[vdW-DF-C09] rhombohedral LaTi2FeO6 (space group #146) (remark: doubtful: it includes the strain energy of another functional's geometry): E_form = -2.96 eV atom⁻¹
[MS-B86bl] orthorhombic HfZrTa6Ge4 (space group #38) (remark: doubtful: it includes the strain energy of another functional's geometry): E_form = -0.46 eV atom⁻¹
[PET-MAD-S 1.6 (machine-learned potential)] tetragonal AuTaF6 (space group #132): E_form = -2.72 eV atom⁻¹
[GGA-PBEsol] orthorhombic BaSrCdLaTe4 (space group #74), Imma order with 50% unlike pairs: E_form = -1.28 eV atom⁻¹
[HSE] H8Ni3P2O12 (space group P21/c): E_form = -1.58 eV atom⁻¹
[SCAN] rhombohedral LiAl2TaO6 (space group #148) (remark: doubtful: it includes the strain energy of another functional's geometry): E_form = -3.06 eV atom⁻¹
[DFT-LDA] tetragonal Sr2RuS4 (space group #139): E_form = -1.49 eV atom⁻¹
[GGA-PBEsol] tetragonal Rh5Pt4 (space group #139): E_form = -0.02 eV atom⁻¹
[PET-OMAD-S (machine-learned potential)] In8As7Sb (space group P-4m2): E_form = -0.18 eV atom⁻¹
[GGA-PBEsol] cubic TiIrCoCu (space group #216): E_form = -0.30 eV atom⁻¹
[vdW-DF-C09] trigonal Pb3SeTe2 (space group #164): E_form = -0.47 eV atom⁻¹
[GGA-PBEsol] rhombohedral Mg2Hg5Se2Te5 (space group #160): E_form = -0.38 eV atom⁻¹
[rVV10] monoclinic C14H4S12 (space group #4): E_form = 0.20 eV atom⁻¹
[GGA-PBEsol] orthorhombic Ag2CdSnSe3Te (space group #38): E_form = -0.22 eV atom⁻¹
[MS0] MgPt2Al (space group P4/mmm): E_form = -1.07 eV atom⁻¹
[r2SCAN+SOC] orthorhombic Ag7Cd (space group #69): E_form = -0.03 eV atom⁻¹
[DFT-LDA] cubic KTaN2 (space group #227): E_form = -1.24 eV atom⁻¹
[PET-MAD-S 1.6 (machine-learned potential)] tetragonal Ru4CuGa5 (space group #123): E_form = -0.32 eV atom⁻¹
[PET-OMat-S (machine-learned potential)] orthorhombic RbNa2P (space group #59): E_form = -0.29 eV atom⁻¹
[BEEF-vdW] tetragonal MnMo (space group #129) (remark: not the ground state): E_form = 0.11 eV atom⁻¹
[HSE] AuCu2Sn4 (space group C2/m): E_form = -0.02 eV atom⁻¹
[SCAN+rVV10] orthorhombic lead orthosilicate (space group #62) (remark: doubtful: it includes the strain energy of another functional's geometry): E_form = -2.05 eV atom⁻¹ [experimental value: Pb2SiO4 (phase not stated): formation enthalpy = -1363.1 kJ/mol, or -2.0182 eV/atom (298 K)]
[MS1] tetragonal Ca2OSe (space group #129): E_form = -2.52 eV atom⁻¹
[r2SCAN+rVV10] CClN (space group P4/nmm): E_form = 0.29 eV atom⁻¹
[r²SCAN] rhombohedral AuIn2Bi (space group #160): E_form = -0.10 eV atom⁻¹
[r2SCAN+D3(BJ)] monoclinic LiBi4Ta3O14 (space group #15): E_form = -2.33 eV atom⁻¹
[r2SCAN+rVV10] cubic Ir3GaC (space group #221): E_form = 0.36 eV atom⁻¹
[r²SCAN] GeZrO3 (space group Pm-3m): E_form = -2.20 eV atom⁻¹
[SCAN] orthorhombic MgSn3Se3Te (space group #25): E_form = -0.51 eV atom⁻¹
[DFT-LDA] rhombohedral Sc2InGaO6 (space group #146), R3 order with 67% unlike pairs (remark: doubtful: it includes the strain energy of another functional's geometry): E_form = -2.87 eV atom⁻¹
[r2SCAN+D3(BJ)] rhombohedral AsSe2 (space group #166): E_form = 0.00 eV atom⁻¹
[LAK] rhombohedral Ta3Nb5 (space group #155) (remark: doubtful: it includes the strain energy of another functional's geometry): E_form = 0.08 eV atom⁻¹